Q: What does r2SCAN+rVV10 give for a C atom (in C4H11NSi; bonded to 2 H, N and C; one of 2 alike) of reacted SiH3(NEt2) (split into C4H11NSi (on Al and Ru) and 2 × H (on Ru)) on bare, unpassivated (110) RuAl (surface concentration Γ = 1.00 nm⁻²) (remark: other products may be lower)?
A: The smallest bonded C–H distance is 1.09 Å, the longest C-H bond distance is 1.10 Å, the internuclear distance of the carbon-nitrogen bond is 1.49 Å, the bond distance R(C–C) is 1.52 Å and the perpendicular height above the outermost heavy atom of the adsorbate-free substrate is 3.0 Å.

Task: estimate the r2SCAN+rVV10 result for the perovskite phase of SrTiO3 ((001) film at +3% biaxial strain, space group Ima2) (remark: not checked against measurements).
Answer: calculated electronic band gap 2.79 eV

Task: estimate the r2SCAN+rVV10 result for a surface O atom (bonded to H and Si, and to Ga of the adsorbate; 3.4 Å below the adsorbate-free surface's top heavy atom) beside intact adsorbed GaMe3 on TMS-functionalized α-cristobalite SiO2(101) with 2.4 O-TMS and 2.4 OH per nm² (surface concentration Γ = 0.61 nm⁻²) (remark: one of several forms of this termination).
Answer: internuclear distance of the oxygen-hydrogen bond 0.97 Å, internuclear distance of the oxygen-silicon bond 1.65 Å and O–Ga bond length to the adsorbate 2.24 Å

Task: estimate the harmonic transition-state theory on RPBE//rev-vdW-DF2 result for the reaction MoO2Br2* → MoOBr2* + O* on Mo(111) (remark: it probably has a faster way to split).
Answer: log₁₀ of the forward rate constant kf (s⁻¹) at 200 °C 6.8, log₁₀ of the forward rate constant kf (s⁻¹) at 300 °C 7.9, log₁₀ of the forward rate constant kf (s⁻¹) at 400 °C 8.7, log10 of the reverse rate coefficient in s⁻¹ per surface site at 300 °C, for unit coverages of the reacting species 7.4 and log10 γ at 300 °C, γ = reaction probability per gas-surface collision 0.0

Q: What does r2SCAN+rVV10 give for the removal of one surface atom as GeH2(g) on initially unpassivated, dimerized germanium (100) in the buckled p(2×2) structure, after adsorbing 1.6 hydrogen atoms per nm² (cell area 1.28 nm²) (remark: not checked against measurements; an upper bound)?
A: The E_rem, lowest value among the sites found, any ligands sourced from the surface is 5.04 eV.

Q: What does a collision-limit estimate on PBE0-D3(BJ) give for the gas-phase reaction B(nPr)Cl2 → BCl2 + nPr (remark: not checked against measurements)?
A: The common logarithm of an upper bound on the high-pressure-limit rate constant in s⁻¹ at 200 °C is -26.2, the common logarithm of an upper bound on the high-pressure-limit rate constant in s⁻¹ at 300 °C is -18.2 and the common logarithm of an upper bound on the high-pressure-limit rate constant in s⁻¹ at 400 °C is -12.5.

Task: estimate the RPBE//PBE0-D3(BJ) result for the gas-phase reaction cyclo[C(CH2CH3)(SiH3)CHCHCHCH] → cyclo[C(CHCH3)CHCHCHCH] + SiH4 (remark: the same calculation in ωB97M-V missed its lab check on main-group barriers).
Answer: ΔH‡(298 K), single step 253.8 kJ/mol

Q: What does transition-state theory on rev-vdW-DF2//r2SCAN+rVV10 (no better than guessing on published processes) give for the initial uptake of bis(ethylcyclopentadienyl)ruthenium with no inhibitor on bare Ru(0001) versus 4H-SiC(0001), with one OH on each top Si atom (gas-phase precursor at a pressure of 10 Pa) (remark: this method missed its lab check on sticking probabilities; first steps on ideal surfaces, not a film's selectivity; this approach missed its lab check on selectivity; uptake on Ru(0001) may be too high; uptake on hydroxylated SiC may be too high)?
A: The log10(rate on Ru(0001) / rate on hydroxylated SiC) at 150 °C is 32.0, the log10(rate on Ru(0001) / rate on hydroxylated SiC) at 250 °C is 27.0 and the log10(rate on Ru(0001) / rate on hydroxylated SiC) at 350 °C is 23.7.

Task: estimate the PBEsol on r2SCAN geometries result for an interstitial tin atom in NiSi in No. 62 (remark: not checked against measurements; it pushes an atom of Ni off its site).
Answer: Sn defect formation energy (reference: elemental bulk Sn) 4.22 eV

Task: estimate the rev-vdW-DF2 result for Mo(CH3C(CH2)(CH3)N)((CH3)3CN) adsorbed on Si-terminated hexagonal MoSi2(10-11).
Answer: net Bader charge of the adsorbate -1.95 e, Δφ on adsorption at 1.78 nm² per adsorbate -0.90 eV and upper end of the adsorbate's harmonic vibrational spectrum 3056 cm-1

Task: estimate the rev-vdW-DF2 result for Ge on B's site beside an adatom of H in free-standing monolayer h-BN (remark: such values missed their lab check).
Answer: (0/+1) thermodynamic transition level above the valence band edge -0.83 eV, (+1/0) charge transition level relative to the vacuum level -6.80 eV, (−1/0) thermodynamic transition level above the valence band edge 4.59 eV and (0/-1) charge transition level relative to the vacuum level -1.39 eV

Q: What does optB88-vdW//rev-vdW-DF2 give for the reaction Sc(cyclo[CCHCHCHCH])CpCl* → ScCpCl* + cyclo[CCHCHCHCH]* on Al/Sc-terminated Al3Sc(111) (remark: the same calculation in rev-vdW-DF2 missed its lab check)?
A: The reaction barrier measured from the adsorbed reactant is 0.65 eV.

Task: estimate the hybrid DFT (HSE06) result for a-Ga2O3 with interstitial H (mean over 26 sites with 2 Ga around the hydroxyl's O, Fermi level at the conduction band minimum, against ½H2) (remark: a learned potential made the glass; not checked against measurements).
Answer: E_f (q = +1) 0.18 eV

Q: What does r2SCAN+rVV10 give for wurtzite AlN doped with 33.3% Lu on the cation sites ((0001) film, biaxial strain ε = 0%, one quasi-random cation arrangement in an Al32Lu16N48 cell)?
A: The mean Al charge state from Bader partitioning, positive for electron loss is 2.49 e, the mean Lu charge state from Bader partitioning, positive for electron loss is 1.92 e and the mean N charge state from Bader partitioning, positive for electron loss is -2.30 e.

Q: What does RPBE ΔSCF on r2SCAN+rVV10 geometries give for a C atom (bonded to 3 H and C) of intact adsorbed MeCHO on bare TiN(100) (coverage 0.86 per nm²) (remark: its lab check passed, but had no case like this; the hole is probably overscreened in this small cell)?
A: The C 1s BE (vs. EF, one-point calibration to experiment) is 284.97 eV.

Task: estimate the rev-vdW-DF2 result for Ta(HF)NF* → TaNF* + HF* on TaN(10-11) (ε phase, N-term.) (remark: this method missed its lab check; freeing the products takes more than this barrier; a reactant or product has no intact minimum).
Answer: reaction barrier measured from the adsorbed reactant 0.33 eV

Task: estimate the DD-r2SCAN result for interstitial Ir in alpha-Al2O3 in R-3c (net spin 0 μB at charge +3 and 1 μB at charge +2, in a metastable form at charge +3) (remark: the same atoms are lower as another defect).
Answer: configuration coordinate displacement ΔQ for the +3/+2 transition 1.85 amu^½ Å and maximum atomic displacement between charge states +3 and +2 0.22 Å

Q: What does rev-vdW-DF2 give for the reaction RhCl3* + SiCl3* → RhCl2* + SiCl4* on Si-terminated MnP-type RhSi(011) (axes b < a < c) (remark: this method missed its lab check; further bonds break past the saddle)?
A: The transition-state energy relative to the separately adsorbed reactants is 1.11 eV.

Q: What does r2SCAN+rVV10 give for a surface Ru atom (bonded to 9 Ru, and to Cl of the adsorbate; level with the adsorbate-free surface's top heavy atom; one of 8 alike) beside the adsorbed product of the step MoCl4* → MoCl3* + Cl* (earlier: MoCl5 dissociates at its bond to Cl) on clean Ru(0001) (surface concentration Γ = 0.99 nm⁻²) (remark: the product may have lower forms)?
A: The d_min(Ru–Ru) is 2.58 Å, the largest bond length d(Ru–Ru) is 2.72 Å and the Ru–Cl bond length to the adsorbate is 2.72 Å.

Q: What does r2SCAN-D4//ωB97X-D3(BJ) give for the loss of OAc from Mo(OAc)3 to give Mo(OAc)2 in the gas phase (remark: not checked against measurements)?
A: The energy required to break the bond at T = 0 K is 3.97 eV.

Task: estimate the B2GP-PLYP-D3(BJ)//ωB97X-D3(BJ) result for the gas-phase dissociation SiMe2Cl → SiMeCl + CH3 (remark: not checked against measurements).
Answer: energy required to break the bond at T = 0 K 2.40 eV

Q: What does PBEsol on r2SCAN geometries give for one impact of a neutral 25 eV Ar atom on bare p(2×2)-reconstructed Si0.5Ge0.5(100) surface with buckled dimers (incident along the normal, aimed at a point 0.1 Å from the highest atom, which is Ge, on a line that passes 0.09 Å from Ge at the top and 1.84 Å from Ge 1.7 Å below the top, slab at 0 K) (remark: not checked against measurements; a longer run might end differently; one trajectory, not a mean)?
A: The net impact-induced energy change after slab relaxation, counting departed species at rest and taking the unimpacted slab plus free projectile as zero is 2.55 eV.

Q: What does r2SCAN-D4//ωB97X-D3(BJ) give for the gas-phase dissociative ionization e⁻ + MoOCl(OEt) → MoO(OEt) + Cl⁺ + 2 e⁻ (remark: not checked against measurements)?
A: The thermochemical onset at 0 K is 17.40 eV.

Task: estimate the r2SCAN+rVV10 result for one NH3 molecule in amorphous SiBCN containing 8 atomic percent hydrogen (modeled as Si28B24N54C8H10) (at rest in the lowest-energy site of one cell, centered 1.83 Å from the nearest atom of the pristine glass, shortest contact N–Si 1.88 Å) (remark: the glass is a bond-switching model; bonds of the glass change; for the intact gas, which may also react with the glass; counted from a lower form of the glass).
Answer: total Bader charge of the molecule 0.01 e, maximum intramolecular bond distance 1.053 Å, greatest distance moved by any atom of the glass 1.43 Å and strain energy of the glass network 0.51 eV

Task: estimate the r2SCAN+rVV10 result for one N2 molecule in amorphous SiOCN with 11% H (modelled as Si40O40N18C10H14) (at one cell's lowest site, centred 2.97 Å from the nearest atom of the undisturbed glass, closest contact N to H 2.47 Å, at rest) (remark: the glass is a bond-switching model; for the intact gas, which may also react with the glass).
Answer: harmonic wavenumber ν̃ of the highest-frequency guest mode in a rigid glass matrix 2490 cm-1, ω_harm of the guest (2nd highest mode, fixed host) 120 cm-1, 3rd highest harmonic frequency of the guest (host atoms fixed) 90 cm-1, harmonic wavenumber ν̃ of the 4th highest guest mode in a rigid glass matrix 60 cm-1, harmonic wavenumber ν̃ of the 5th highest guest mode in a rigid glass matrix 50 cm-1 and harmonic wavenumber ν̃ of the 6th highest guest mode in a rigid glass matrix 40 cm-1

Q: What does r2SCAN+rVV10 give for polar o-ZrO2 with 3.12% of the cations replaced by Ba and 1.56% of the O sites left vacant as compensation ((111) film, biaxial strain ε = -2%, one quasi-random cation arrangement in a Zr31BaO63 cell) (remark: not checked against measurements)?
A: The εr^S (static, mean) is 24.2, the εzz^S (static, z along the film normal) is 25.6, the mean high-frequency relative permittivity is 5.04, the static relative permittivity εr along the long axis a at constant strain is 20.8, the constant-strain static dielectric constant, b-axis component is 24.3 and the εcc(0) at fixed strain, c being the polar axis is 27.5.

Q: What does ωB97X-D3(BJ) give for gaseous CdF⁻ (singlet, anion of: cadmium monofluoride)?
A: The ZPE correction is 0.020 eV and the harmonic wave number ν̃_harm is 318 cm-1.

Q: What does DFT (r2SCAN) give for ZrB2 in P6/mmm (AlB2-type structure, in shear on (11-22) along [11-2-3], other stresses relaxed)?
A: The strain normal to the shear plane at 1.4% shear strain is -0.1 %, the strain normal to the shear plane at 3.5% shear strain is -0.1 %, the strain normal to the shear plane at 7% shear strain is -0.2 %, the strain normal to the shear plane at 10.5% shear strain is -0.2 %, the strain normal to the shear plane at 14% shear strain is -0.2 % and the strain normal to the shear plane at 17.5% shear strain is 0.0 %.

Q: What does hybrid DFT (HSE06) give for a boron atom occupying a gallium lattice site in GaN (energetically preferred configuration in each charge state) (remark: not checked against measurements)?
A: The (0/+1) thermodynamic transition level above the valence band edge is 0.03 eV, the dε(+1/0)/dP, referenced to the VBM is -44 meV/GPa and the pressure dependence of the (+1/0) level depth below EC, d(EC − ET)/dP is 82 meV/GPa.

Q: What does hybrid DFT (HSE06) give for a phosphorus atom occupying a silicon lattice site paired with the silicon vacancy in 4H-SiC (most stable configuration on the diffusion path) (remark: a rival form or path lies close; the supercell may bias an open shell's anisotropy; not checked against measurements)?
A: The min eig(Pij), elastic dipole tensor, q = -2, EF − E_VBM = 0 (positive for expansion) is -4.4 eV, the P2 (principal elastic dipole components ordered P1 ≤ P2 ≤ P3, positive = expansive), q = -2, EF = E_VBM is 3.1 eV and the largest elastic dipole eigenvalue at charge -2, Fermi energy at the valence-band maximum (positive if the lattice expands) is 7.0 eV.

Task: estimate the ωB97M-V//ωB97X-D3(BJ) result for gaseous MoOFCl (name: chlorofluorooxomolybdenum) (remark: the singlet is spin-contaminated, so the true gap is probably about twice this).
Answer: electronic energy of the singlet state with respect to the triplet state 0.27 eV

Task: estimate the DFT (r2SCAN) result for cation–anion codoped Pca2₁ Hf0.5Zr0.5O2 (Y on 3.12% of cation sites, H on 1.56% of anion sites) (0 GPa, Zr16Hf15YO63H quasirandom supercell, single configuration) (remark: not checked against measurements).
Answer: lattice parameter a 5.270 Å, b-axis lattice constant 5.059 Å and c lattice parameter 5.089 Å